Computed values

| Crystal | Symmetry | System | Method | Remark | E − E_2H [meV atom⁻¹] |
|---|---|---|---|---|---|
| 6R-tantalum diselenide | R3m | started as R3m (form 2) | DFT-LDA | doubtful: it includes the strain energy of another functional's geometry | -7.86 |